{"compound": "(10-10)-oriented titanium silicocarbide MAX phase surface", "method": "DFT-r2SCAN", "surface energy [J/m²]": 2.1}
{"compound": "lead platinum sulfide PbPt2S3", "space_group": "P41212", "system": "(001) slab", "method": "DFT-r2SCAN", "surface energy [J/m²]": 0.7}
{"compound": "(100)-oriented Be4 P2 Se3 Si3 surface", "space_group": "P-4m2", "method": "DFT-r2SCAN", "remark": "may be polar", "surface energy [J/m²]": 1.0}
{"compound": "lanthanum scandium telluride LaSc3Te6", "space_group": "C2/m", "system": "(10-1) slab", "method": "DFT-r2SCAN", "surface energy [J/m²]": 0.4}
{"compound": "lithium gallium silicide LiGa6Si", "space_group": "Imm2", "system": "(010) slab", "method": "r²SCAN+rVV10", "remark": "may be polar", "surface energy [J/m²]": 0.8}
{"compound": "(012)-oriented Ge1 Te2 Tl1 surface", "space_group": "P21/c", "method": "r²SCAN+rVV10", "surface energy [J/m²]": 0.3}
{"compound": "(01-15)-oriented As1 Be1 In1 Te1 surface", "space_group": "R3m", "method": "r²SCAN+rVV10", "remark": "may be polar", "surface energy [J/m²]": 0.8}
{"compound": "(023)-oriented ordered HgGa2Ge0.5Si0.5P4 surface", "space_group": "Pm", "method": "DFT-r2SCAN", "surface energy [J/m²]": 0.6}
{"compound": "lead tin oxide PbSn3O8", "space_group": "P2", "system": "(110) slab", "method": "r²SCAN+rVV10", "surface energy [J/m²]": 1.6}
{"compound": "barium thallium oxide BaTl2O", "space_group": "P4/nmm", "system": "(111) slab", "method": "DFT-r2SCAN", "remark": "perhaps lowered by a distortion", "surface energy [J/m²]": 0.4}
{"compound": "(110)-oriented Ti2Ni-type Hf2Ni surface", "system": "spin polarisation off", "method": "DFT-r2SCAN", "surface energy [J/m²]": 2.1}
{"compound": "(11-1)-oriented Cd2 Li14 Mg4 Si7 Te28 Zn1 surface", "space_group": "Cm", "method": "DFT-r2SCAN", "surface energy [J/m²]": 0.2}
{"compound": "ZrSi", "space_group": "I41/amd", "system": "(110) surface", "method": "DFT-r2SCAN", "surface energy [J/m²]": 1.6}
{"compound": "Sr6ScAl(BO3)6", "space_group": "R-3", "system": "(11-20) surface", "method": "DFT-r2SCAN", "surface energy [J/m²]": 1.1}
{"compound": "ErNiZnSi2", "space_group": "P4/nmm", "system": "(111) surface, no spin", "method": "DFT-r2SCAN", "surface energy [J/m²]": 1.5}
{"compound": "(110)-oriented ordered Hf0.5Zr0.5PtGe surface", "space_group": "P-4m2", "method": "DFT-r2SCAN", "surface energy [J/m²]": 2.0}